Calculated properties

HfRhNiZn (space group I-4m2), (100) surface, 6.0 Å film | AM05 | near-Fermi-level density of states (DOS, window half-width ≈ 0.2 eV): 0.719 states/eV per atom
Nb3Te4 (space group P63/m), Br substituting for Te (6-fold site), 1 in 16 | MS0 (remark: doubtful: it includes the strain energy of another functional's geometry) | energy of substitution: 0.43 eV
ordered Ir2Te1.25S1.75 (space group P1) | r2SCAN-L (remark: doubtful: it includes the strain energy of another functional's geometry) | enthalpy of formation: -0.20 eV/atom
AuAl (space group Pnma), Ag_Au center, 12.5% Ag doping | PBEsol (remark: doubtful: the cells may differ in a second way, such as a distortion that only some of them made, so their differences needn't come from the stated change) | near-Fermi-level density of states (DOS, window half-width ≈ 0.4 eV): 0.226 states/eV per atom
Ag2SnSb (space group P21/m), H_i^{×} center, calculated in a cell of 32 atoms | r2SCAN | largest host-atom relaxation distance: 0.548 angstrom
strontium oxide, (10-11)-oriented slab, approximately 15 Å thick, with S on the outermost O sites | r2SCAN-L | electron affinity χ: 5.09 eV
(110) Rh8Al surface (space group I4/mmm), film 22.7 angstroms in thickness | PBEsol | vacuum work function: 5.10 eV
Au6Cu7 (space group R-3m) | LDA (remark: doubtful: it includes the strain energy of another functional's geometry) | enthalpy of formation: 0.01 eV/atom
(11-20) LaY2ScIn4 surface (space group R-3m), film 13.1 angstroms in thickness | vdW-DF3-opt1 | vacuum work function: 3.65 eV
In4NAs3 (space group P21) | r2SCAN+SOC | calculated HOMO-LUMO gap: 0.000 eV
MnCo2 (space group Fd-3m), Cr_Mn center, 1 in every 8 substituted | HSE06 | energy of substitution: 0.87 eV
FePtPd3Ni3 (space group P-4m2), Al substituting for Ni (next to 4 Ni, 4 Pd and 4 Pt), 1 in 12 | r2SCAN | near-Fermi-level density of states (DOS, window half-width ≈ 0.4 eV): 0.865 states/eV per atom | spin polarization near the Fermi level: -62.22 % | total magnetic moment per cell: 26.33 Bohr magnetons | largest atomic spin magnetic moment: 3.435 Bohr magnetons
Cd3TeSe2 (space group C2) | PBEsol | mass per unit volume: 6.484 g/cm^3 | mean distance to the closest neighbouring atom: 2.682 angstrom | unit cell dimension a: 21.16 angstrom | cell parameter along the b axis: 4.351 angstrom | unit-cell parameter c: 7.394 angstrom | conventional-cell β: 110.4 deg
TbNi4Au (space group F-43m), Au_Ni^{×} center, calculated in a cell of 24 atoms | PBEsol | average outward breathing displacement of the defect's nearest neighbours: 0.074 angstrom | largest host-atom relaxation distance: 0.083 angstrom
(100) PtNi6Zn2 surface (space group C2/m), film 11.3 angstroms in thickness | HSE06 (remark: doubtful: it includes the strain energy of another functional's geometry) | γ_surf: 1.19 J/m^2
(100) Ca2Pt2Pd2P3 surface (space group I-4m2), film 8.2 angstroms in thickness | BLYP | calculated E_gap: 0.00 eV
(101) Nb5Mn surface (space group P4/mmm), film 9.1 angstroms in thickness | HISS | vacuum work function: 3.45 eV
(10-11) BaCaBiBr surface (space group R-3m), film 4.5 angstroms in thickness | optB88-vdW (remark: doubtful: it includes the strain energy of another functional's geometry) | γ_surf: 0.47 J/m^2
BaCu3O4 (space group Cmmm), Mg_Cu center (site 1 of 2), 1 in every 12 substituted | r2SCAN | near-Fermi-level density of states (DOS, window half-width ≈ 0.4 eV): 0.040 states/eV per atom | spin polarization near the Fermi level: 53.57 % | total magnetic moment per cell: 5 Bohr magnetons | largest atomic spin magnetic moment: 0.601 Bohr magnetons
Cs4Pb2Cl4I3Br (space group Amm2) | PET-MAD-S 1.6 (machine-learned potential) | enthalpy of formation: -1.77 eV/atom
MnPt2Pd6 (space group C2/m) | HSE06 (remark: not the ground state) | near-Fermi-level density of states (DOS, window half-width ≈ 0.4 eV): 0.507 states/eV per atom | spin polarization near the Fermi level: -44.07 % | largest atomic spin magnetic moment: 4.390 Bohr magnetons
HfZrO (space group P3m1), V_O^{×} center, calculated in a cell of 27 atoms | PBEsol | near-Fermi-level density of states (DOS, window half-width ≈ 0.4 eV): 0.415 states/eV per atom
fluorite-type platinum dialuminide (space group Fm-3m), Ti_Pt center, 1 in every 8 substituted | HSE06 | energy of substitution: 5.07 eV
(101) CoIn2 surface (space group I4/mcm), film 4.2 angstroms in thickness | PBEsol | valence band maximum below the vacuum level: 4.20 eV
V3Mn2Fe (space group P4/mmm), (101) surface, 10.8 Å film | PBEsol | γ_surf: 3.51 J/m^2
Cs2AuCuSeS (space group P1) | vdW-DF-cx | mean atomic volume: 35.5 A^3/atom
KTlTeSe4 (space group Cm), V_Te^{×} center, calculated in a cell of 28 atoms | HSE06 | calculated largest gap near E_F: 1.186 eV | calculated HOMO-LUMO gap: 0.000 eV
(11-20) Mg2Y3In surface (space group P-3m1), film 10.6 angstroms in thickness | rev-vdW-DF2 | calculated E_gap: 0.00 eV
(100) SrFeB surface (space group P4/nmm), film 3.7 angstroms in thickness | optB88-vdW | near-Fermi-level density of states (DOS, window half-width ≈ 0.2 eV): 0.725 states/eV per atom
Nb3As2P (space group Imm2) | HSE06 | calculated E_gap: 0.00 eV
Sc4Hf3ZrN8 (space group R-3m) | optB86b-vdW | near-Fermi-level density of states (DOS, window half-width ≈ 0.4 eV): 0.232 states/eV per atom
SrZrO3 (space group Pnma), Mo substituting for Zr, 25% Mo | DD-RSH-CAM (remark: doubtful) | calculated largest gap near E_F: 2.672 eV